First-principles data

When IrCo4Ni2 [R3m, #160] is calculated with BEEF-vdW, the electronic density of states near the Fermi level (within about 0.2 eV) is 1.158 states/eV per atom, the near-E_F spin polarization is -47.26 % and the largest on-site spin moment is 1.702 Bohr magnetons.

When rhombohedral perovskite LaCuO3 (biaxial ε_∥ = +0.5%, (0001) plane) is calculated with GGA-PBEsol, the electronic density of states near the Fermi level (within about 0.2 eV) is 0.271 states/eV per atom and the E_strain is 0.315 meV per atom.

When Mn2Ag3Al [P4mm, #99] is calculated with r²SCAN, the electronic density of states near the Fermi level (within about 0.2 eV) is 0.366 states/eV per atom, the near-E_F spin polarization is -18.44 % and the largest on-site spin moment is 4.119 Bohr magnetons.

When Ag4CuNiSn2 [Pm, #6] is calculated with BLYP (remark: doubtful: it relaxed to a cell whose proportions differ from the given one's by over 8%), the electronic density of states near the Fermi level (within about 0.2 eV) is 0.394 states/eV per atom.

We ran HSE06 on Nb3MoAl2C2 [P3m1] and found that its electronic density of states near the Fermi level (within about 0.2 eV) is 0.302 states/eV per atom, its isotropic shear modulus μ (Hill approximation) is 126.9 GPa, its VRH Young's modulus is 312.9 GPa, its c11 is 345.6 GPa, its c12 is 91.82 GPa and its c13 is 142.7 GPa.

When HfCu2 [I4/mmm] is calculated with LDA, the electronic density of states near the Fermi level (within about 0.2 eV) is 0.486 states/eV per atom and the average v_F is 2.663 10⁵ m/s.

We ran HSE06 on La3Pt3InGaSn [Pm] and found that its electronic density of states near the Fermi level (within about 0.2 eV) is 0.532 states/eV per atom.

When AgCu2Sn4 [C2/m] (on the lattice of NiCu2Sn4) is calculated with r²SCAN, the electronic density of states near the Fermi level (within about 0.2 eV) is 0.334 states/eV per atom, the isotropic shear modulus μ (Hill approximation) is 28.95 GPa, the VRH Young's modulus is 80.54 GPa, the Poisson's ratio ν_H in the Hill approximation is 0.391, the speed of sound (longitudinal, polycrystalline) is 4.267 km s⁻¹ and the S-wave velocity of the polycrystalline material is 1.804 km s⁻¹.

When TiPtSe3Te [Cm, #8] (pressurized to 1.5 GPa) is calculated with rev-vdW-DF2, the electronic density of states near the Fermi level (within about 0.2 eV) is 0.294 states/eV per atom.

When MnFeGe [Pmmn] (+0.8% biaxial strain in the (001) plane) is calculated with HSE06, the electronic density of states near the Fermi level (within about 0.2 eV) is 0.383 states/eV per atom, the near-E_F spin polarization is -13.33 % and the largest on-site spin moment is 3.625 Bohr magnetons.

We ran MS-PBEl on ordered Mg0.8Hg0.2Te [R-3m, #166] and found that its electronic density of states near the Fermi level (within about 0.2 eV) is 0.213 states/eV per atom.

When Mn2NiIn3 [P4/mmm, #123] is calculated with LAK, the electronic density of states near the Fermi level (within about 0.2 eV) is 0.494 states/eV per atom, the near-E_F spin polarization is -35.40 % and the largest on-site spin moment is 3.625 Bohr magnetons.

We ran TPSS on V3CoNi2Si3 [P3m1] and found that its electronic density of states near the Fermi level (within about 0.2 eV) is 0.801 states/eV per atom.

We ran WC on NiCuAl2 [P4/mmm] (+2% biaxial strain in the (001) plane) and found that its electronic density of states near the Fermi level (within about 0.2 eV) is 0.245 states/eV per atom and its average v_F is 9.030 10⁵ m/s.

When Ta5Mn [Cmmm] (-4.5% biaxial strain in the (001) plane, other dimensions held) is calculated with optB88-vdW, the electronic density of states near the Fermi level (within about 0.2 eV) is 0.896 states/eV per atom.

When YScAu2Cd2 [P4/mmm, #123] (biaxial ε_∥ = -3%, (110) plane) is calculated with LDA, the electronic density of states near the Fermi level (within about 0.2 eV) is 0.485 states/eV per atom.

We ran OFR2 on V4ZnAlC2 [P-6m2] (+2% uniaxial strain along [1-100]) and found that its electronic density of states near the Fermi level (within about 0.2 eV) is 0.594 states/eV per atom.

When La2CuO4 [I4/mmm] (on the lattice of Nd2CuO4) is calculated with r²SCAN, the electronic density of states near the Fermi level (within about 0.2 eV) is 0.116 states/eV per atom.

When TaWAs2 [Imm2, #44] is calculated with GGA-PBEsol, the electronic density of states near the Fermi level (within about 0.2 eV) is 0.427 states/eV per atom, the isotropic shear modulus μ (Hill approximation) is 119.0 GPa, the VRH Young's modulus is 298.5 GPa, the Poisson's ratio ν_H in the Hill approximation is 0.254, the speed of sound (longitudinal, polycrystalline) is 5.269 km s⁻¹ and the S-wave velocity of the polycrystalline material is 3.025 km s⁻¹.

When ordered GaAs0.8Sb0.2 [R-3m, #166] (constrained to the In5As4Sb lattice) is calculated with HSE06 (remark: doubtful), the electronic density of states near the Fermi level (within about 0.2 eV) is 0.355 states/eV per atom.

When TiRhPtCu [Pmmm, #47] (pressurized to 6 GPa) is calculated with LDA+SOC, the electronic density of states near the Fermi level (within about 0.2 eV) is 0.205 states/eV per atom and the average v_F is 4.209 10⁵ m/s.

We ran GGA-PBEsol on IrCu4Ag4 [I4/mmm, #139] and found that its electronic density of states near the Fermi level (within about 0.2 eV) is 0.414 states/eV per atom, its isotropic shear modulus μ (Hill approximation) is 46.47 GPa, its VRH Young's modulus is 127.0 GPa, its c11 is 260.5 GPa, its c12 is 84.41 GPa and its c13 is 133.6 GPa.

We ran BEEF-vdW on LaPdPb2 [Cmcm, #63] and found that its electronic density of states near the Fermi level (within about 0.2 eV) is 0.493 states/eV per atom.

We ran r²SCAN on BaCu4As2 [R-3m, #166] and found that its electronic density of states near the Fermi level (within about 0.2 eV) is 0.220 states/eV per atom.